First-principles data

Ba-substituted perovskite SrTiO3 (3 Ba on Sr sites per 4 formula units) (lowest arrangement found, (001) film clamped to the lattice of LaNiO3, space group P4mm, pseudocubic axes a ≤ b, single domain at 0 K and fixed strain) was studied in GGA-PBEsol (remark: the same calculation in r2SCAN+rVV10 missed its lab check; for one orientation of the dopants; the cell is polar, so this may be a frozen ferroelectric's response; omits the quantum motion that keeps real SrTiO3 non-polar), where its large-signal εr (E ⊥ film plane, ±1 MV/cm) equals 18.3, its electric-field-induced polarisation at 1 MV/cm along the stiffer of the two film-normal directions equals 1.51 μC/cm2 and its dielectric energy storage density under 1 MV/cm perpendicular to the film for the stiffer field sign equals 0.74 J/cm³. Within DFT-LDA, Zr-substituted perovskite SrTiO3 (1 Zr on Ti sites per 8 formula units) (stress-free, space group R3, pseudocubic axes a ≤ b ≤ c, single domain at 0 K and fixed strain) (remark: the same calculation in r2SCAN+rVV10 missed its lab check; seems to include a switch that may be irreversible; the cell is polar, so this may be a frozen ferroelectric's response; omits the quantum motion that keeps real SrTiO3 non-polar) is found to have a c-axis relative permittivity between −1 and +1 MV/cm of 214, an induced polarization at 1 MV/cm in the stiffer direction along the c axis of 6.91 μC/cm2, an electrostatic energy density stored under a c-axis field of 1 MV/cm in the stiffer sense of 3.12 J/cm³, a field-induced polarization at 1 MV/cm along c (softer field polarity) of 30.85 μC/cm2 and an energy stored per unit volume at 1 MV/cm with the field along c in the more easily polarised sense of 3.22 J/cm³.